Calculated properties

- rutile RhO$_2$, [110] axis strained uniaxially by +0.75%: PET-OMat-S (machine-learned potential) energy relative to the unstrained cell 0.645 meV/atom, uniaxial stress, positive in tension 2.583 GPa
- cubic perovskite SrRuO$_3$: PBE lattice constant a 3.963 Å, density 6.315 g/cm³, mean distance to the nearest neighbour 2.146 Å; vs measured: SrRuO3 (orthorhombic perovskite, Pnma): density 6518 kg/m³
- TeSe3 (Fmmm): r2SCAN density of states within about 0.4 eV of the Fermi level 0.478 states/eV per atom, energy relative to the Cmmm order 9.050 meV/atom
- ScPb2BiO6 (Fm-3m): PBEsol (remark: without LO-TO splitting) highest zone-center phonon 754 cm⁻¹